Calculated properties

Compound & Symmetry & System & Method & Result \\
\hline
full-Heusler MnCo$_{2}$Al & - & copper atom occupying a cobalt lattice site, 1 in 16 & rVV10 & DOS within ~0.4 eV of E$_{F}$ 0.552 states/eV per atom; near-E$_{F}$ spin polarization 56.44 %; net μ$_{spin}$ per cell 33.97 Bohr magnetons; largest on-site spin moment 2.654 Bohr magnetons \\
L12 Fe$_{3}$Ge & - & bismuth atom occupying an iron lattice site, 16.7% Bi & r2SCAN & DOS within ~0.4 eV of E$_{F}$ 0.617 states/eV per atom; near-E$_{F}$ spin polarization -50.74 %; net μ$_{spin}$ per cell 13.08 Bohr magnetons; largest on-site spin moment 2.938 Bohr magnetons \\
LaFe$_{5}$Al$_{7}$ & C2 & - & HSE06 & DOS within ~0.4 eV of E$_{F}$ 0.283 states/eV per atom; near-E$_{F}$ spin polarization -22.03 %; largest on-site spin moment 2.935 Bohr magnetons \\
A15 Mo$_{3}$Ge & - & indium atom occupying a molybdenum lattice site, 1 in 24 & HSE06 & DOS within ~0.4 eV of E$_{F}$ 0.415 states/eV per atom \\
TiTaPt$_{2}$Al$_{4}$ & Pmm2 & - & vdW-DF2 & DOS within ~0.4 eV of E$_{F}$ 0.670 states/eV per atom \\
W$_{4}$MoGe$_{5}$Si$_{5}$ & Cm & neutral germanium monovacancy (next to 2 Ge, 3 Si and 5 W), 30-atom cell & rev-vdW-DF2 & DOS within ~0.4 eV of E$_{F}$ 0.338 states/eV per atom \\
Ti$_{3}$W$_{5}$ & C2/m & neutral tungsten monovacancy (next to 2 Ti and 6 W), 24-atom cell & HSEsol & DOS within ~0.4 eV of E$_{F}$ 0.740 states/eV per atom \\
ZrTe2 & C2/m & Br substituting for Te, 1 in 24 & HSE06+D3(BJ) & DOS within ~0.4 eV of E$_{F}$ 0.221 states/eV per atom \\
Ta$_{4}$GaAlC$_{2}$ & P$\bar{6}$m2 & nitrogen atom occupying a carbon lattice site, 1 in 8 & SOGGA & DOS within ~0.4 eV of E$_{F}$ 0.351 states/eV per atom \\
AuIn$_{2}$ & Fm$\bar{3}$m & - & HSE06 & DOS within ~0.4 eV of E$_{F}$ 0.305 states/eV per atom \\
Mg$_{6}$YTi & P4/mmm & lanthanum atom occupying an yttrium lattice site, 1 in 4 & MS-B86bl & DOS within ~0.4 eV of E$_{F}$ 0.650 states/eV per atom; near-E$_{F}$ spin polarization -1.77 %; net μ$_{spin}$ per cell 9.958 Bohr magnetons; largest on-site spin moment 1.467 Bohr magnetons \\
Ta4WC2N3 & P3m1 & neutral Ta vacancy (site 2 of 4), 40-atom cell & HSE06 & DOS within ~0.4 eV of E$_{F}$ 0.166 states/eV per atom \\
ScZrPd$_{4}$Ga$_{2}$ & P$\bar{6}$m2 & - & PBEsol & DOS within ~0.4 eV of E$_{F}$ 0.560 states/eV per atom \\
Au$_{2}$Ag & I4$_{1}$/amd & neutral interstitial silver, 24-atom cell & SOGGA & DOS within ~0.4 eV of E$_{F}$ 0.289 states/eV per atom \\
Si$_{4}$C & Imm2 & neutral silicon monovacancy (site 3 of 5), 30-atom cell & r2SCAN & DOS within ~0.4 eV of E$_{F}$ 0.067 states/eV per atom \\
Sr$_{2}$Ag & C2/m & - & r2SCAN & DOS within ~0.4 eV of E$_{F}$ 0.802 states/eV per atom \\